{"compound": "perovskite (KTaO3)_8 containing 1 substitutional Nb at Ta positions", "system": "unstressed R3m structure, pseudo-cubic axes ordered a ≤ b ≤ c", "method": "DFT (PBEsol)", "remark": "the same calculation in r2SCAN+rVV10 missed its lab check; functionals disagree on whether it's polar; the soft mode is very sensitive to the pseudopotentials; the cell is polar, so this may be a frozen ferroelectric's response", "frequency of the soft mode polarized along a [cm-1]": 78, "frequency of the soft mode polarized along b [cm-1]": 78, "soft-mode frequency along the c axis [cm-1]": 78, "a-axis soft-mode contribution normalized to the a-axis ionic dielectric constant": 0.68, "soft-mode fraction of the ionic dielectric constant along b": 0.68, "fraction of the c-axis ionic permittivity due to the soft mode": 0.68}
{"compound": "(Er, H) co-doped anatase TiO2 (1 Er_Ti + 1 H_i in 16 f.u.)", "system": "lowest-energy configuration found, zero stress, space group Pm, axes of the ideal anatase cell with a ≤ b", "method": "DFT-LDA", "remark": "the same calculation in r2SCAN+rVV10 missed its lab check", "frequency of the soft mode polarized along a [cm-1]": 30, "frequency of the soft mode polarized along b [cm-1]": 108, "soft-mode frequency along the c axis [cm-1]": 331, "a-axis soft-mode contribution normalized to the a-axis ionic dielectric constant": 0.16, "soft-mode fraction of the ionic dielectric constant along b": 0.11, "fraction of the c-axis ionic permittivity due to the soft mode": 0.23}
{"compound": "RP-phase Sr5Ti4O13 co-doped with 2 La at the Sr site and 2 Al at the Ti site per 2 f.u.", "system": "most stable ordering found, fully relaxed to zero stress, space group P-1, a ≤ b in the undistorted Ruddlesden-Popper cell", "method": "DFT (PBEsol)", "remark": "the same calculation in r2SCAN+rVV10 missed its lab check; its symmetry isn't settled", "frequency of the soft mode polarized along a [cm-1]": 134, "frequency of the soft mode polarized along b [cm-1]": 134, "soft-mode frequency along the c axis [cm-1]": 169, "a-axis soft-mode contribution normalized to the a-axis ionic dielectric constant": 0.32, "soft-mode fraction of the ionic dielectric constant along b": 0.26, "fraction of the c-axis ionic permittivity due to the soft mode": 0.18}
{"compound": "a (100) superlattice of anatase TiO2 and SiO2", "system": "2 and 2 cation planes in turn, stress-free, space group P2/m, the ideal anatase cell's axes", "method": "DFT-LDA", "remark": "the same calculation in r2SCAN+rVV10 missed its lab check", "frequency of the soft mode polarized along a [cm-1]": 403, "frequency of the soft mode polarized along b [cm-1]": 315, "soft-mode frequency along the c axis [cm-1]": 322, "a-axis soft-mode contribution normalized to the a-axis ionic dielectric constant": 0.21, "soft-mode fraction of the ionic dielectric constant along b": 0.20, "fraction of the c-axis ionic permittivity due to the soft mode": 0.20}
{"compound": "(Zn, H) co-doped anatase TiO2 (1 Zn_Ti + 2 H_i in 16 f.u.)", "system": "relaxed to zero stress, lowest-energy configuration sampled, SG P1, axes as in ideal anatase, a ≤ b", "method": "r2SCAN+rVV10", "remark": "this method missed its lab check", "frequency of the soft mode polarized along a [cm-1]": 246, "frequency of the soft mode polarized along b [cm-1]": 246, "soft-mode frequency along the c axis [cm-1]": 333, "a-axis soft-mode contribution normalized to the a-axis ionic dielectric constant": 0.18, "soft-mode fraction of the ionic dielectric constant along b": 0.20, "fraction of the c-axis ionic permittivity due to the soft mode": 0.51}
{"compound": "periodic (111) heterostructure of alternating CaTiO3 and CaHfO3 perovskite layers", "system": "space group P21/c, 1 then 1 cation planes repeated, stress-free, pseudocubic axes c ≥ b ≥ a", "method": "DFT-LDA", "remark": "the same calculation in r2SCAN+rVV10 missed its lab check", "frequency of the soft mode polarized along a [cm-1]": 151, "frequency of the soft mode polarized along b [cm-1]": 188, "soft-mode frequency along the c axis [cm-1]": 188, "a-axis soft-mode contribution normalized to the a-axis ionic dielectric constant": 0.31, "soft-mode fraction of the ionic dielectric constant along b": 0.21, "fraction of the c-axis ionic permittivity due to the soft mode": 0.21}
{"compound": "a (110) superlattice of perovskite SrTiO3 and SrHfO3", "system": "3 and 1 cation planes in turn, stress-free, space group P21, pseudocubic axes a ≤ b", "method": "DFT-LDA", "remark": "the same calculation in r2SCAN+rVV10 missed its lab check; the cell is polar, so this may be a frozen ferroelectric's response; omits the quantum motion that keeps real SrTiO3 non-polar", "frequency of the soft mode polarized along a [cm-1]": 133, "frequency of the soft mode polarized along b [cm-1]": 133, "soft-mode frequency along the c axis [cm-1]": 129, "a-axis soft-mode contribution normalized to the a-axis ionic dielectric constant": 0.48, "soft-mode fraction of the ionic dielectric constant along b": 0.14, "fraction of the c-axis ionic permittivity due to the soft mode": 0.13}
{"compound": "anatase TiO2:Bi,F (1 Bi replacing Ti, 1 F replacing O, 16-formula-unit cell)", "system": "lowest-energy configuration found, zero stress, space group Pm, axes of the ideal anatase cell with a ≤ b", "method": "DFT (PBEsol)", "remark": "the same calculation in r2SCAN+rVV10 missed its lab check; functionals give different space groups; the cell is polar, so this may be a frozen ferroelectric's response", "frequency of the soft mode polarized along a [cm-1]": 228, "frequency of the soft mode polarized along b [cm-1]": 234, "soft-mode frequency along the c axis [cm-1]": 249, "a-axis soft-mode contribution normalized to the a-axis ionic dielectric constant": 0.28, "soft-mode fraction of the ionic dielectric constant along b": 0.33, "fraction of the c-axis ionic permittivity due to the soft mode": 0.11}